Relaxed structures from a DFT study of a free-standing (011) film of 8 cation layers cut from non-polar orthorhombic (Pbcn) HfO2; indexed on a 4.9 × 5.7 × 5.2 Å cell, with 2 H2O taken up on each face per 38 Å² cell

They can include metastable forms, forms that only their symmetry keeps from distorting, and reference structures, such as a clean host or a free molecule. Many lattices were held, and may come from another functional. Learned potentials proposed many of the starting structures, and made any amorphous part.

A film (8 H, 16 Hf and 36 O atoms), relaxed in r2SCAN+rVV10:
60
Lattice="4.8995 0 0 0 7.7247 0 0 0 32.2" pbc="T T F"
H 0.721 2.666 7.008
O 0.643 1.783 7.374
H 1.531 7.234 7.776
O 3.632 5.07 8.197
H 2.669 5.112 8.262
H 3.562 3.455 8.611
O 0.99 7.176 8.567
Hf 0.08 1.305 9.19
O 3.517 2.697 9.256
O 1.241 4.205 9.544
Hf 4.868 5.7 9.651
O 3.777 7.571 9.996
O 1.379 1.572 10.637
Hf 2.406 3.429 10.974
O 3.756 4.937 11.209
O 1.099 6.383 11.398
Hf 2.515 0.117 11.592
O 3.596 1.944 11.956
O 1.119 3.705 12.524
Hf 0.032 5.503 12.951
O 3.599 7.035 13.13
O 1.382 0.74 13.331
Hf 0.007 2.241 13.482
O 3.819 4.052 13.931
O 1.369 5.818 14.445
Hf 2.466 7.63 14.883
O 3.814 1.419 15.039
O 1.131 2.839 15.252
Hf 2.474 4.353 15.424
O 3.577 6.167 15.846
O 1.128 0.203 16.373
Hf 0.027 2.017 16.797
O 3.582 3.531 16.967
O 1.366 4.952 17.183
Hf 0.016 6.464 17.335
O 3.821 0.552 17.775
O 1.372 2.318 18.289
Hf 2.462 4.129 18.737
O 3.835 5.631 18.889
O 1.153 7.06 19.088
Hf 2.484 0.867 19.268
O 3.572 2.665 19.696
O 1.15 4.426 20.262
Hf 0.071 6.253 20.628
O 3.553 7.711 20.82
O 1.31 1.433 21.01
Hf 4.86 2.942 21.244
O 3.832 4.798 21.579
O 1.331 6.522 22.227
Hf 2.422 0.668 22.567
O 3.698 2.162 22.677
O 1.075 3.675 22.961
Hf 2.54 5.064 23.032
H 1.123 2.917 23.606
O 3.44 6.92 23.655
H 0.212 1.284 23.925
O 1.174 1.298 24.011
H 4.02 6.871 24.419
O 3.125 4.572 24.837
H 3.225 3.688 25.192

A film (8 H, 16 Hf and 36 O atoms), relaxed in r2SCAN+rVV10:
60
Lattice="4.8995 0 0 0 7.7247 0 0 0 32.1" pbc="T T F"
H 0.597 2.781 7.013
O 0.595 1.874 7.329
H 3.192 5.469 7.336
O 3.808 5.115 7.976
H 3.468 3.471 8.481
O 1.094 7.233 8.618
H 2.062 7.283 8.591
Hf 0.071 1.357 9.134
O 3.492 2.758 9.165
O 1.189 4.151 9.518
Hf 0.007 5.703 9.543
O 3.699 7.581 9.79
O 1.382 1.583 10.583
Hf 2.415 3.444 10.903
O 3.742 4.987 11.098
O 1.091 6.388 11.317
Hf 2.518 0.109 11.484
O 3.635 1.927 11.814
O 1.121 3.714 12.454
Hf 0.019 5.503 12.856
O 3.603 7.05 13.031
O 1.395 0.745 13.227
Hf 0.011 2.233 13.375
O 3.794 4.04 13.806
O 1.359 5.826 14.348
Hf 2.463 7.633 14.784
O 3.81 1.423 14.932
O 1.121 2.838 15.151
Hf 2.463 4.352 15.312
O 3.576 6.161 15.733
O 1.121 0.206 16.272
Hf 0.015 2.02 16.693
O 3.57 3.533 16.858
O 1.357 4.952 17.074
Hf 0.009 6.464 17.227
O 3.807 0.55 17.663
O 1.36 2.32 18.185
Hf 2.451 4.131 18.629
O 3.824 5.632 18.781
O 1.142 7.06 18.982
Hf 2.473 0.868 19.16
O 3.563 2.666 19.587
O 1.138 4.427 20.154
Hf 0.06 6.255 20.521
O 3.541 7.713 20.711
O 1.299 1.435 20.902
Hf 4.849 2.944 21.135
O 3.82 4.799 21.472
O 1.319 6.524 22.121
Hf 2.408 0.671 22.46
O 3.687 2.163 22.57
O 1.063 3.679 22.854
Hf 2.53 5.066 22.927
H 1.112 2.922 23.5
O 3.427 6.923 23.548
H 0.195 1.296 23.803
O 1.156 1.297 23.9
H 4.023 6.88 24.3
O 3.113 4.571 24.731
H 3.216 3.687 25.087

A film (8 H, 16 Hf and 36 O atoms), relaxed in r2SCAN+rVV10:
60
Lattice="4.8995 0 0 0 7.7247 0 0 0 32.5" pbc="T T F"
H 0.732 2.696 7.004
O 0.639 1.81 7.362
H 1.536 7.242 7.775
O 3.603 5.088 8.187
H 2.641 5.111 8.267
O 0.968 7.19 8.547
H 3.547 3.469 8.594
Hf 0.065 1.321 9.171
O 3.501 2.712 9.24
O 1.225 4.223 9.527
Hf 4.848 5.716 9.634
O 3.758 7.587 9.976
O 1.361 1.586 10.619
Hf 2.388 3.442 10.958
O 3.736 4.952 11.192
O 1.079 6.398 11.382
Hf 2.497 0.131 11.575
O 3.578 1.957 11.938
O 1.1 3.718 12.507
Hf 0.012 5.517 12.933
O 3.58 7.049 13.113
O 1.363 0.754 13.313
Hf 4.888 2.253 13.465
O 3.798 4.065 13.909
O 1.346 5.833 14.429
Hf 2.446 7.644 14.867
O 3.793 1.433 15.021
O 1.108 2.85 15.236
Hf 2.452 4.365 15.401
O 3.557 6.178 15.826
O 1.11 0.22 16.359
Hf 0.002 2.031 16.782
O 3.557 3.544 16.943
O 1.345 4.96 17.16
Hf 4.898 6.475 17.315
O 3.796 0.558 17.75
O 1.333 2.337 18.288
Hf 2.446 4.15 18.715
O 3.832 5.637 18.875
O 1.145 7.055 19.063
Hf 2.459 0.878 19.243
O 3.554 2.674 19.644
O 1.166 4.445 20.27
Hf 0.061 6.273 20.617
O 3.547 0.008 20.778
O 1.274 1.391 21.008
Hf 4.847 2.942 21.19
O 3.836 4.809 21.541
O 1.299 6.504 22.263
Hf 2.447 0.687 22.55
O 3.62 2.244 22.574
O 1.038 3.615 22.943
Hf 2.509 5.028 22.981
O 3.539 6.893 23.501
H 0.99 2.909 23.625
H 4.481 7.008 23.687
O 1.257 1.138 24.107
O 2.868 4.551 24.849
H 1.45 1.216 25.042
H 3.376 5.041 25.496

A film (8 H, 16 Hf and 36 O atoms), relaxed in r2SCAN+rVV10:
60
Lattice="4.8995 0 0 0 7.7247 0 0 0 32.2" pbc="T T F"
H 0.578 2.613 6.988
O 0.577 1.739 7.381
H 1.352 7.299 7.708
H 2.73 5.271 8.101
O 3.668 5.068 8.172
H 3.511 3.478 8.62
O 0.987 7.191 8.591
Hf 0.04 1.316 9.227
O 3.484 2.715 9.262
O 1.199 4.185 9.572
Hf 4.861 5.703 9.663
O 3.754 7.571 10.015
O 1.36 1.572 10.659
Hf 2.384 3.434 10.989
O 3.732 4.947 11.218
O 1.081 6.385 11.408
Hf 2.494 0.119 11.611
O 3.584 1.946 11.96
O 1.099 3.708 12.543
Hf 0.009 5.504 12.963
O 3.58 7.04 13.149
O 1.362 0.745 13.348
Hf 4.885 2.244 13.496
O 3.793 4.055 13.941
O 1.345 5.823 14.458
Hf 2.443 7.634 14.901
O 3.789 1.425 15.052
O 1.105 2.844 15.267
Hf 2.449 4.357 15.436
O 3.552 6.17 15.863
O 1.101 0.208 16.388
Hf 0.001 2.023 16.811
O 3.555 3.535 16.981
O 1.34 4.957 17.196
Hf 4.89 6.469 17.352
O 3.794 0.557 17.789
O 1.345 2.323 18.304
Hf 2.435 4.134 18.75
O 3.809 5.635 18.906
O 1.127 7.066 19.104
Hf 2.459 0.873 19.284
O 3.546 2.671 19.712
O 1.124 4.432 20.276
Hf 0.047 6.259 20.644
O 3.527 7.716 20.835
O 1.285 1.44 21.026
Hf 4.835 2.949 21.259
O 3.808 4.804 21.598
O 1.306 6.528 22.245
Hf 2.395 0.675 22.583
O 3.677 2.165 22.693
O 1.053 3.682 22.976
Hf 2.519 5.072 23.052
H 1.102 2.927 23.622
O 3.414 6.928 23.673
H 0.183 1.303 23.927
O 1.145 1.302 24.026
H 4.015 6.888 24.421
O 3.101 4.573 24.855
H 3.196 3.688 25.212
